DFT results

* Zr-site vacancy at the Si-terminated surface of the CrB-type ZrSi(010) slab, most stable termination, unreconstructed: DFT-r2SCAN (remark: not checked against measurements; uses lower magnetic states in which it wasn't relaxed) effective formation energy (against the bulk, stoichiometric crystal at 300 °C) 2.29 eV
* the Al vacancy on Al/Ti-terminated D022 Al3Ti(112), ideal cut: DFT-PBEsol (remark: not checked against measurements; its lowest form is Ti vacancy plus Ti on Al's site; this ideal face wouldn't be stable in equilibrium) effective formation energy (against the bulk, stoichiometric crystal at 300 °C) 1.27 eV
* Ru adatom on the Al-terminated Ru2Al3(101) surface (Os2Al3 structure), most stable termination, unreconstructed: DFT-PBEsol (remark: not checked against measurements; its lowest form is Ru on Al's site plus Al adatom; uses lower magnetic states in which it wasn't relaxed; this ideal face wouldn't be stable in equilibrium) effective formation energy (against the bulk, stoichiometric crystal at 300 °C) 1.35 eV
* Ta_ad on Si/Ta-terminated Ta2Si(110) (CuAl2 prototype), most stable termination, unreconstructed: DFT-PBEsol (remark: not checked against measurements; its lowest form is Ta on Si's site plus Si adatom; this ideal face wouldn't be stable in equilibrium) effective formation energy (against the bulk, stoichiometric crystal at 300 °C) 1.36 eV
* La adatom on Al2La(331) (C15 structure, La termination), most stable termination, unreconstructed: RPBE (remark: not checked against measurements; its lowest form is La on Al's site plus Al adatom; uses lower magnetic states in which it wasn't relaxed; this ideal face wouldn't be stable in equilibrium) effective formation energy (against the bulk, stoichiometric crystal at 300 °C) 0.13 eV
* orthorhombic HfSi (hafnium monosilicide) [No. 62], point defect v(Si): DFT-r2SCAN (remark: this method missed its lab check on diffusion in compounds) effective formation energy (stoichiometric crystal at 300 °C) 2.26 eV
* the Zr vacancy on Al-terminated D023 Al3Zr(101), ideal cut, lowest-energy termination: RPBE (remark: not checked against measurements) effective formation energy (against the bulk, stoichiometric crystal at 300 °C) 0.58 eV
* the Al vacancy on Al/Lu-terminated L12 Al3Lu(100), ideal cut, lowest-energy termination: DFT-r2SCAN (remark: not checked against measurements; uses lower magnetic states in which it wasn't relaxed) effective formation energy (against the bulk, stoichiometric crystal at 300 °C) 1.26 eV